Simulation summary

We ran DFT-PBEsol on monoclinic CO2 (C2) (-3% equibiaxial strain in (001)) (remark: doubtful) and found that its harmonic average of the effective mass of holes over crystal directions is 3.485 m0.

When monoclinic BaS2Sn (P21/c) (ε = +2% along [010], all other strain components zero) is calculated with r2SCAN+rVV10, the harmonic average of the effective mass of holes over crystal directions is 0.486 m0, the elastic strain energy is 1.777 meV atom⁻¹ and the tension-positive uniaxial stress is 0.955 GPa.

We ran DFT-PBEsol on SiGe (P3m1) (-1% biaxial strain in the (10-10) plane) (remark: doubtful: the gap is so narrow that the bands may be inverted) and found that its harmonic average of the effective mass of holes over crystal directions is 0.124 m0.

We ran GFN1-xTB (tight binding) on WMo3S6Se2 (P-6m2) (remark: doubtful: it relaxed to a cell whose proportions differ from the given one's by over 8%) and found that its harmonic average of the effective mass of holes over crystal directions is 1.175 m0, its Hill-averaged shear modulus G_H is 27.92 GPa, its Hill-averaged Young's modulus is 71.48 GPa, its elastic stiffness coefficient c11 is 157.3 GPa and its elastic stiffness coefficient c12 is 37.27 GPa.

We ran rSCAN on rhombohedral Cl6Cu2Re (R-3) (remark: not the ground state) and found that its harmonic average of the effective mass of holes over crystal directions is 2.163 m0 and its maximum local spin moment is 2.326 Bohr magnetons.

When CsGeI2Br (Pmmm) is calculated with DFT-PBEsol, the harmonic average of the effective mass of holes over crystal directions is 0.300 m0.

When trigonal C2K2Pt (P-3m1) is calculated with GLLB-SC (remark: doubtful: the differences between the cells may be largely numerical noise or rounding), the harmonic average of the effective mass of holes over crystal directions is 0.599 m0.

We ran DFT-PBEsol on Ba2ZnN2 (I4/mmm) (-1% biaxial strain in the (100) plane) (remark: doubtful) and found that its harmonic average of the effective mass of holes over crystal directions is 0.666 m0.

We ran DFT-PBEsol on tetragonal HfO3Sr (P4mm) (remark: doubtful) and found that its harmonic average of the effective mass of holes over crystal directions is 1.325 m0.

When La4Y2O9 (R3) (+1% biaxial strain in the (0001) plane) is calculated with DFT-PBEsol (remark: doubtful), the harmonic average of the effective mass of holes over crystal directions is 2.785 m0.

We ran GLLB-SC on InGa3N4 (Amm2) and found that its harmonic average of the effective mass of holes over crystal directions is 0.334 m0.

We ran DFT-PBEsol on trigonal AlCu2GaO4 (P-3m1) (uniaxially strained by -0.5% along [11-20]) (remark: doubtful) and found that its harmonic average of the effective mass of holes over crystal directions is 2.235 m0.

We ran PW91 on monoclinic ordered Ga0.8Al0.2As (Cm) (uniaxially strained by -2% along [010]) and found that its harmonic average of the effective mass of holes over crystal directions is 0.076 m0.

We ran GFN1-xTB (tight binding) on α-Si3N4 (P31c) (-0.5% biaxial strain in the (0001) plane) (remark: doubtful) and found that its harmonic average of the effective mass of holes over crystal directions is 2.514 m0.

We ran DFT-PBE on rhombohedral BaOPbS (R3m) (uniaxially strained by +2% along [0001]) (remark: doubtful) and found that its harmonic average of the effective mass of holes over crystal directions is 1.123 m0.

We ran DFT-PBEsol on HfZrTi2O8 (C2/m) (remark: doubtful) and found that its harmonic average of the effective mass of holes over crystal directions is 0.868 m0.

When tetragonal AlN4Sc2Y (I4/mmm) (ε = +3% along [100], all other strain components zero) is calculated with DFT-PBEsol (remark: doubtful: the gap is so narrow that the bands may be inverted), the harmonic average of the effective mass of holes over crystal directions is 0.380 m0.

When rhombohedral GaO3Y (R-3c) is calculated with DFT-PBE, the harmonic average of the effective mass of holes over crystal directions is 1.182 m0.

When orthorhombic O6Si2Zr (C222) (uniaxially strained by +2% along [100]) is calculated with DFT-PBE (remark: doubtful), the harmonic average of the effective mass of holes over crystal directions is 2.442 m0.

When hexagonal MoSe2Te2W (P-6m2) is calculated with DFT-PBE, the harmonic average of the effective mass of holes over crystal directions is 0.615 m0.

We ran DFT (LDA) on triclinic O2Si (P1) (-0.5% equibiaxial strain in (001)) (remark: doubtful) and found that its harmonic average of the effective mass of holes over crystal directions is 4.716 m0.

When cubic BiBr6Cs2Li (Fm-3m) is calculated with GLLB-SC, the harmonic average of the effective mass of holes over crystal directions is 1.559 m0.

We ran DFT-PBEsol on monoclinic N4PbSi2 (Cc) and found that its harmonic average of the effective mass of holes over crystal directions is 1.174 m0.

When 3C-SiC (F-43m) (+2% uniaxial strain along [110]) is calculated with vdW-DF-cx, the harmonic average of the effective mass of holes over crystal directions is 0.503 m0, the elastic strain energy is 5.759 meV atom⁻¹ and the tension-positive uniaxial stress is 8.578 GPa. Experiment gives unstrained SiC (3C, F-43m) a hole mass of 0.45 m_e.